At the rev-vdW-DF2 level, solid Al2(tBu)4(CH5N2)2 (CH5N2 has SMILES C[N-]N) (molecular crystal in P21/c with Z = 2 in the primitive cell, ordered approximant of a disordered structure) shows an Al-N bond length (avg.) of 1.951 angstrom, an Al-C bond length (avg.) of 2.022 angstrom, a shortest intermolecular C···H distance of 2.83 angstrom, a shortest intermolecular H···H distance of 2.30 angstrom and a shortest intermolecular C···C distance of 3.48 angstrom.